Calculated properties

| compound | symmetry | case | theory | remark | result |
|---|---|---|---|---|---|
| Ga-Zn-O in the amorphous phase (Ga:Zn at. ratio 1:2) | - | Zn atom (bonded to 4 O; 3.36 Å from the defect) at an O vacancy (charge 0; the missing O was bonded to 2 Ga and 1 Zn; nearest metals Zn at 1.5 Å, Ga at 1.9 Å, Ga at 2.4 Å, Zn at 3.2 Å and Zn at 3.4 Å) | LAK on r2SCAN geometries | such values missed their lab check; a learned potential made the glass | ⁶⁷Zn quadrupolar coupling constant C_Q 19.9 MHz |
| fluorinated hexagonal (wurtzite) ZnO(10-10) with a surface F density of 11.9 nm⁻² | - | O atom (bonded to C, and to Zn of the surface; accepting an H bond from O) of intact adsorbed acetylacetone (enol), surface coverage 0.75 nm⁻² | r2SCAN on r2SCAN+rVV10 geometries | the surface is metastable, as it has a lower form; at best metastable, as a reacted form is lower; a bond of the surface opens | O Bader charge (ground state) -1.21 e; Bader atomic charge q(O) in the core-hole final state, hole charge counted -0.73 e; ΔN_Bader of the adsorbate (core-hole state minus ground state, overestimates charge transfer) 0.16 |
| clean Ta(110) | - | ordered monolayer of the alcohol C18H38O (R-OH → RO* + ½ H2, R = octadecyl), areal density 4.35 nm⁻², 1-molecule supercell | optB88-vdW on rev-vdW-DF2 geometries | this kind of calculation missed its lab check; such changes were mostly too negative; noisy by about 0.05 eV | WF shift vs. uncoated substrate -2.37 eV |
| amorphous InGaZnO4 cooled from the melt at 270 K/ps | - | O atom (bonded to 3 In and 1 Zn; 2.60 Å from the defect) at an O vacancy with one H 4.0 Å away (charge +1; as H on metal; the missing O was bonded to 1 In and 2 Zn; the metals nearest to the vacant site are Zn at 1.8 Å, In at 2.2 Å, Zn at 2.3 Å, In at 2.8 Å and Ga at 3.1 Å) | r²SCAN | such values missed their lab check; a learned potential made the glass; includes a lasting rearrangement of the glass | ¹⁷O QCC (C_Q) 1.88 MHz; EFG asymmetry parameter η 0.70 |
| otherwise H-terminated Si(001)-2×1 | - | band of the symmetric Si-H stretch of SiH3 bonded to Si (one mode per cell) at the reacting site after the step Si2H6(g) → SiH3* + SiH3* (at the two atoms of one dimer (bare Si and bare C)), 2.4 nm² surface cell | GGA-PBEsol | not checked against measurements; the product may have lower forms | infrared intensity per cell for polarization perpendicular to the surface 6.4 km/mol |
| Co_i in amorphous HfAl2O5 | - | q = +1, EF = Eg/2 above the VBM, average of the lowest-energy sites of all cells | HSE06 on r2SCAN geometries | not checked against measurements; a learned potential made the glass | solution energy relative to a free cobalt atom -3.05 eV |
| Cl diffusion along the coincidence interface of Rh(111) with N-terminated WC-type TaN(0001) | - | matched at 16:13 surface cells, rotated by 13.9°, TaN strained by 1.5% and 1.5% | r²SCAN | this method missed its lab check; an idealized interface | E_seg relative to the most stable bulk Rh site (negative = bound) -1.73 eV |
| gaseous Se(tBu)2 | - | name: bis(tert-butyl)selenium | binary-encounter-Bethe (BEB) theory on G0W0 levels//ωB97X-D3(BJ) | not checked against measurements | electron energy E_max at peak ionization cross section 68 eV |
| bixbyite In2O3 | Ia-3, No. 206 | N_i defect, charge +2, spin 1/2, about C1 symmetry, nucleus: In with 5 O at 2.11 to 2.16 Å, 3.28 Å from the atom with the most spin | PBEsol on HSE06 geometries | the isotropic part lacks core polarization | ¹¹⁵In isotropic hyperfine constant 96.7 MHz; b(¹¹⁵In) (A∥ = a + 2b) 3.71 MHz |
| tetragonal SrTiO3 | I4/mcm | Mo on Ti's site, charge +1, spin 1/2, about C1 symmetry, nucleus: O with 1 Mo at 1.94 Å, 1 Ti at 2.02 Å and 2 Sr at 2.72 to 2.76 Å, 1.94 Å from the atom with the most spin | DD-PBE0 on HSE06 geometries | some of the distortion may be the host's own | ¹⁷O isotropic hyperfine coupling constant -0.10 MHz; electron–nuclear dipolar coupling constant T for ¹⁷O (A∥ = A_iso + 2T) -8.66 MHz; ¹⁷O quadrupole coupling constant -1.75 MHz; net spin within the atom's Voronoi cell 0.059 electrons |
| polar o-HfO2 co-doped on the cation sublattice with Sc (12.5%) and W (6.25%) | - | mechanically free, single SQS configuration Hf26Sc4W2O64, uniform polarization flip, spacer layers turn polar and polar layers turn into spacers | r²SCAN | the same calculation in r2SCAN+rVV10 missed its lab check; another path to the same state is lower; real films switch at far lower fields | forward-switching intrinsic Ec, from the steepest gradient of the energy–polarization path 14.3 MV/cm; intrinsic coercive field for backward switching, from the steepest slope of the energy path 22.2 MV/cm |
| ordered Hf0.5Zr0.5O2 | Pc, No. 7 | Sc_Hf–Y_Zr complex, polar orthorhombic phase, Hf and Zr in alternate (001) planes, charge -1, spin 1/2, about C1 symmetry, nucleus: Hf with 7 O at 2.03 to 2.26 Å, 4.55 Å from the atom with the most spin | PBEsol on HSE06 geometries | this charge is never the stable one; the isotropic part lacks core polarization | A_iso(¹⁷⁷Hf) 2.64 MHz; dipolar ¹⁷⁷Hf hyperfine coupling constant T (A∥ = a_iso + 2T) 1.84 MHz |
| wet-chemical oxidation of SiGe by aqueous H2O2 as modeled at the Ge-Ge bond of the Ge(GeH3)(SiH3)(OH)-GeH3 cluster | - | one-step oxidation, [etchant] = 1 M, 3 extra explicit H2O | ωB97M-V/SMD//B3LYP-D4 | this method missed its lab check; a lower path may exist; ωB97M-V's barriers for Ge and SiGe are far above those from measured etch rates | gas-phase electronic contribution to the activation free energy at 25 °C 61.3 kJ/mol; continuum solvation component of the Gibbs free energy barrier at 25 °C 35.2 kJ/mol; vibrational zero-point term in the activation Gibbs energy at T = 25 °C 0.2 kJ/mol; thermal enthalpy contribution to ΔG‡ at 25 °C 0.7 kJ/mol; entropic barrier −TΔS‡ at 25 °C 51.9 kJ/mol |
| Mo | Im-3m | Al-Cl pair (Al on Mo's site and Cl on Mo's site), 108-site supercell, 4.15 Å apart, on lattice sites 4.46 Å apart, sharing 2 host neighbours | r²SCAN | this method missed its lab check on indium's pairs in Cu and Ag; may not be converged with the k-mesh | pair binding energy (positive when binding is favorable) 0.027 eV |
| near-interface Al-O bond in amorphous Al2O3/SnO(001) | - | 0.4 Å into the amorphous Al2O3 from interface 1, total charge 0, reaction: Al-O + H2 → Al-H + H-O | HSE06+D3(BJ) | one path at one site in one model; an end point may not be fully relaxed; may include a change elsewhere in the stack; not checked against measurements | energy barrier from the initial state to the transition state 0.35 eV |
| V_P near the interface of Al2O3 with the In-terminated (001) face of InP | - | 1.9 Å into the InP from interface 2, the lower cation-terminated (001) face of InP against Al2O3, at a site bonded to 4 In | TASK | one site in one model; includes a wider rearrangement of the stack; the same calculation in HSE06 missed its lab check | disproportionation energy U_eff for 2 D^q → D^(q+1) + D^(q−1), q = -1 -0.42 eV |